PBE gives InNiIrMn (space group F-43m) a DOS near E_F (about ±0.2 eV) of 0.618 states/eV per atom, an average v_F of 3.912 10⁵ m/s, a spin polarization ratio near the Fermi energy of -25.37 % and a maximum atom-resolved spin moment of 3.567 μB.
rev-vdW-DF2 predicts that AlSb2BiTe5 (space group P3m1) (remark: doubtful) has a DOS near E_F (about ±0.2 eV) of 0.139 states/eV per atom.
PBE gives HfZr3Si4 (space group Pmmm) (on the lattice of HfTi3Si4) a DOS near E_F (about ±0.2 eV) of 0.385 states/eV per atom.
PBEsol gives NbFeSr2O6 (space group P4/mmm) a DOS near E_F (about ±0.2 eV) of 0.284 states/eV per atom, a spin polarization ratio near the Fermi energy of -41.24 % and a maximum atom-resolved spin moment of 2.864 μB.
RPBE gives NiAs-type MoN (uniaxial [1-100] strain of +1%) (remark: doubtful: the k-mesh, or the interpolation on it, may be too coarse) a DOS near E_F (about ±0.2 eV) of 0.478 states/eV per atom and an average v_F of 6.783 10⁵ m/s.
SCAN gives Ni3Fe5 (space group Im-3m) a DOS near E_F (about ±0.2 eV) of 1.177 states/eV per atom, a spin polarization ratio near the Fermi energy of -75.90 % and a maximum atom-resolved spin moment of 3.063 μB.
GFN1-xTB (tight binding) predicts that WNbS4 (space group P-6m2) (sheared by +3.38% between the [1-100] and [11-20] axes) has a DOS near E_F (about ±0.2 eV) of 0.733 states/eV per atom, an energy difference ΔE with respect to the unstrained lattice of 3.320 meV atom⁻¹ and a shear stress τ of 1.920 GPa.
optB88-vdW predicts that MnIrGa2 (space group P4/mmm) (+1% uniaxial strain along [100]) has a DOS near E_F (about ±0.2 eV) of 0.399 states/eV per atom, an average v_F of 5.507 10⁵ m/s, a spin polarization ratio near the Fermi energy of -12.64 % and a maximum atom-resolved spin moment of 2.352 μB.
PBE+D3(BJ) predicts that bcc Ag has a DOS near E_F (about ±0.2 eV) of 0.271 states/eV per atom and an average v_F of 13.97 10⁵ m/s.
vdW-DF predicts that VTaNbC3 (space group P3m1) has a DOS near E_F (about ±0.2 eV) of 0.425 states/eV per atom.
PW91 gives InAu2Ca (space group Fm-3m) (in the YAu2In lattice) a DOS near E_F (about ±0.2 eV) of 0.375 states/eV per atom and an average v_F of 9.602 10⁵ m/s.
PBEsol gives CoRuSi4 (space group P4/mmm) a DOS near E_F (about ±0.2 eV) of 0.417 states/eV per atom.
PBEsol predicts that CrTiC2 (space group R-3m) (-0.8% equibiaxial strain in (0001)) has a DOS near E_F (about ±0.2 eV) of 0.448 states/eV per atom, an average v_F of 2.982 10⁵ m/s, an energy difference ΔE with respect to the unstrained lattice of 2.277 meV atom⁻¹ and an avg. in-plane stress (+ = tension) of -5.249 GPa.
MS2 gives WCaO3 (space group Pm-3m) a DOS near E_F (about ±0.2 eV) of 0.324 states/eV per atom.
PBE gives NiCoSi (space group F-43m) a DOS near E_F (about ±0.2 eV) of 1.504 states/eV per atom, an average v_F of 1.987 10⁵ m/s, a spin polarization ratio near the Fermi energy of -62.57 % and a maximum atom-resolved spin moment of 1.164 μB.
PBE predicts that MoZrN2 (space group P-6m2) (-1% equibiaxial strain in (0001)) has a DOS near E_F (about ±0.2 eV) of 0.435 states/eV per atom and an average v_F of 2.631 10⁵ m/s.
RPBE predicts that NbTa3TiC5 (space group R3m) (-3% [0001] uniaxial strain, lateral dimensions fixed) has a DOS near E_F (about ±0.2 eV) of 0.274 states/eV per atom.
WC gives Ni3S2 (space group R32) (-2.4% [11-20] uniaxial strain, lateral dimensions fixed) a DOS near E_F (about ±0.2 eV) of 0.369 states/eV per atom, an energy difference ΔE with respect to the unstrained lattice of 6.287 meV atom⁻¹ and a σ_uniaxial (tensile > 0) of -6.767 GPa.
r²SCAN predicts that MoReSe4 (space group P-6m2) has a DOS near E_F (about ±0.2 eV) of 0.552 states/eV per atom.
PBEsol gives Mn2NH (space group R-3m) (in the Mn2NF lattice) a DOS near E_F (about ±0.2 eV) of 0.715 states/eV per atom, an average v_F of 2.184 10⁵ m/s, a spin polarization ratio near the Fermi energy of 6.67 % and a maximum atom-resolved spin moment of 3.012 μB.
In the lab, Ni3Fe (phase not stated) shows an ordered moment of 2.97 μB (for Fe, ordered alloy, order about 0.9 assumed, neutron diffraction). LAK predicts that Ni3Fe (space group Cmmm) has a DOS near E_F (about ±0.2 eV) of 0.715 states/eV per atom, an average v_F of 3.921 10⁵ m/s, a spin polarization ratio near the Fermi energy of -67.16 % and a maximum atom-resolved spin moment of 3.054 μB.
r2SCAN+D4 predicts that TmCuAs2 (space group P4/nmm) (remark: not the ground state) has a DOS near E_F (about ±0.2 eV) of 1.019 states/eV per atom, a spin polarization ratio near the Fermi energy of -64.81 % and a maximum atom-resolved spin moment of 1.633 μB.
PBEsol predicts that AlAgMo3Nb3 (space group Pmm2) (uniaxial [010] strain of -1.2%) has a DOS near E_F (about ±0.2 eV) of 1.057 states/eV per atom, an energy difference ΔE with respect to the unstrained lattice of 2.425 meV atom⁻¹ and a σ_uniaxial (tensile > 0) of -3.787 GPa.
PBEsol gives CuMnB8 (space group C2/m) (external pressure of 3 GPa) a DOS near E_F (about ±0.2 eV) of 0.290 states/eV per atom, a spin polarization ratio near the Fermi energy of 2.95 % and a maximum atom-resolved spin moment of 0.520 μB.
LDA gives high-temperature cubic SnNi3 a DOS near E_F (about ±0.2 eV) of 0.721 states/eV per atom and an average v_F of 4.597 10⁵ m/s.
PBEsol predicts that ZrMoS4 (space group Cmmm) has a DOS near E_F (about ±0.2 eV) of 0.730 states/eV per atom.
PW91 gives HfWN2 (space group P-6m2) (+2.4% biaxial strain in the (0001) plane, other dimensions held) a DOS near E_F (about ±0.2 eV) of 0.336 states/eV per atom and an average v_F of 2.642 10⁵ m/s.
r²SCAN gives TaNbLi2Se6 (space group R-3) a DOS near E_F (about ±0.2 eV) of 0.079 states/eV per atom.
LDA predicts that Nb3Hf5 (space group Pm) has a DOS near E_F (about ±0.2 eV) of 1.152 states/eV per atom.
PBEsol+U gives MoNbO4 (space group Cmmm) a DOS near E_F (about ±0.2 eV) of 0.495 states/eV per atom.
LDA (VWN) gives α-W2C (space group P-3m1) a DOS near E_F (about ±0.2 eV) of 0.472 states/eV per atom and an average v_F of 6.803 10⁵ m/s.
PBE predicts that TiHf4CN4 (space group R3m) (uniaxial [11-20] strain of -0.75%) has a DOS near E_F (about ±0.2 eV) of 0.305 states/eV per atom, an energy difference ΔE with respect to the unstrained lattice of 0.807 meV atom⁻¹ and a σ_uniaxial (tensile > 0) of -2.896 GPa.